1. V_Ga near the interface of an Al2O3 layer on the As-terminated In0.5Ga0.5As(001) surface, IF 1, upper As-terminated (001) In0.5Ga0.5As face against Al2O3, depth 2.4 Å in In0.5Ga0.5As, NN: 4 As: TASK (remark: one site in one model; a metastable level in HSE06; includes a wider rearrangement of the stack; the carrier is trapped on other atoms nearby; not converged with the cell's size; the same calculation in HSE06 missed its lab check) -1/-2 CTL relative to the In0.5Ga0.5As VBM 0.77 eV, -2/-3 CTL relative to the In0.5Ga0.5As VBM 0.64 eV
2. V_In near the interface of coherently strained In0.5Ga0.5As on InP(001), 8.1 Å from the interface 1 plane, in In0.5Ga0.5As, coordinated to 4 As: HSE06 (remark: one site in one model; the defect moves or rebonds away from this site; not converged with the cell's size; this method missed its lab check) +3/+1 CTL relative to the In0.5Ga0.5As VBM 0.04 eV, energy from the +3/+1 defect transition level up to the In0.5Ga0.5As CBM 0.48 eV, +3/+1 CTL relative to the InP VBM 0.50 eV, energy from the +3/+1 defect transition level up to the InP CBM 0.82 eV, +1/-2 CTL relative to the In0.5Ga0.5As VBM 0.47 eV, energy from the +1/-2 defect transition level up to the In0.5Ga0.5As CBM 0.04 eV